First-principles data

Compound; Symmetry; Method; Remark; Maximum zone-center phonon frequency (no LO-TO splitting) [cm⁻¹]
In2AgPS2; I-4m2, tetragonal; LDA; without LO-TO splitting; 334
PtCa2P; Amm2, orthorhombic; PBEsol; without LO-TO splitting; 323
Sc2HfMn; P4/mmm; PBEsol; without LO-TO splitting; 218
Li2SOH2; Pmn21, orthorhombic; r²SCAN; without LO-TO splitting; 3731
K2RbFrOBr2; I4mm, tetragonal; r²SCAN; without LO-TO splitting; 262
AlAuPt2; P4/mmm, tetragonal; PBEsol; without LO-TO splitting; 207
Bi3SbO2S4; Cm, monoclinic; r²SCAN; without LO-TO splitting; 540
Sr2BaI6; R-3m, rhombohedral; rVV10; without LO-TO splitting; 143